First-principles data

r²SCAN gives ErSiS (P3m1) (remark: 4f moments left out) a magnetic moment per atom of 0.00 μB/atom.

r²SCAN+rVV10 predicts that InSnSiAs (R3m) has a magnetic moment per atom of 0.00 μB/atom.

r²SCAN gives intermetallic RbZn13 (Fm-3c, No. 226) a magnetic moment per atom of 0.00 μB/atom.

r²SCAN+rVV10 gives Li2SrSiTe4 (Pnma, No. 62) a magnetic moment per atom of 0.00 μB/atom.

r²SCAN predicts that SnW3O9 (tin tungsten oxide) (P6/mmm, No. 191) has a magnetic moment per atom of 0.00 μB/atom.

GGA-PBEsol gives ZnTiN2 (zinc titanium nitride) (P3m1, No. 156) a magnetic moment per atom of 0.00 μB/atom.

r²SCAN+U predicts that FeTi3Nb2O12 (iron titanium niobium oxide) (Pmna, No. 53) has a magnetic moment per atom of 0.00 μB/atom.

r²SCAN gives Mg4Ta2WO12 (magnesium tantalum tungsten oxide) (R-3, No. 148) a magnetic moment per atom of 0.00 μB/atom.

r²SCAN predicts that NaLi2C12 (sodium lithium carbide) (P6/mmm, No. 191) has a magnetic moment per atom of 0.00 μB/atom.

r²SCAN gives Sc2N4Te (Fd-3m, No. 227) a magnetic moment per atom of 0.00 μB/atom.

r²SCAN gives Ti5Sn2H8 (P4/mmm) a magnetic moment per atom of 0.00 μB/atom.

r²SCAN gives RbIn4As4 (rubidium indium arsenide) (P-3m1, No. 164) a magnetic moment per atom of 0.00 μB/atom.

PBE0 gives KLa3Lu2Ti2O12 (Pn-3, No. 201) a magnetic moment per atom of 0.00 μB/atom.

r²SCAN+U predicts that Ni3MnSc4O12 (P-1) has a magnetic moment per atom of 0.35 μB/atom.

r²SCAN predicts that ScTe2 (scandium telluride) (P-3m1, No. 164) has a magnetic moment per atom of 0.00 μB/atom.

r²SCAN+rVV10 gives BeSO4 (I-4, No. 82) a magnetic moment per atom of 0.00 μB/atom.